Simulation summary

Calculations on an O atom (bonded to 2 In and 1 Zn; 3.44 Å from the defect) at interstitial H (charge +1; as a hydroxyl; nearest metals In at 2.6 Å, In at 2.6 Å, In at 2.7 Å, In at 2.8 Å and In at 2.8 Å) in amorphous In-Zn oxide (In:Zn = 1:1) with r²SCAN (remark: not checked against measurements; a learned potential made the glass; includes a lasting rearrangement of the glass; without the cell's charged background, about 0.2 eV higher per unit of positive charge; with the core hole its sign may differ) yield an O 1s XPS binding energy shift (initial-state approximation) referenced to the mean of all O sites in the defect-free film of -0.08 eV and an O 1s BE shift (initial state only, same atom, defective minus pristine) of 0.01 eV.
With r2SCAN+rVV10//rev-vdW-DF2, we obtain for AlH2 adsorbed on Al-terminated γ-TiAl(110) (remark: the same calculation in rev-vdW-DF2 missed its lab check; some starts fell apart, so it may be short-lived; the slab's lower magnetic state isn't used) a formation energy using bulk aluminum and the gas-phase H₂ molecule as references of -0.57 eV.
With r2SCAN-D4//PBE0-D3(BJ), we obtain for the gas-phase reaction AsH2(NHMe) → AsH3 + HN=CH2 (remark: not checked against measurements) a heat of reaction at 298 K (ΔH, negative if exothermic) of 76.9 kJ/mol.
Calculations on CO₂ on (010)-oriented NiSi with a mixed Ni/Si terminating layer (crystal axes chosen so that b < a < c) with r2SCAN+rVV10//rev-vdW-DF2 (remark: the same calculation in rev-vdW-DF2 missed its lab check on binding energies) yield a harmonic Gibbs free energy of adsorption at 10 Pa and 200 °C of -0.16 eV, a harmonic Gibbs free energy of adsorption at 10 Pa and 300 °C of 0.08 eV and a harmonic Gibbs free energy of adsorption at 10 Pa and 400 °C of 0.31 eV.